Simulation summary

Calculations on Ni substituting for Ti in SrPbHfTiO6 (I-4) (1 in 4) with GGA-PBEsol yield a lattice constant a of 5.598 Å, a lattice constant c of 8.022 Å, a mean distance from the doped site to its 6 nearest neighbours of 1.899 Å and a change in volume per atom of -1.413 %.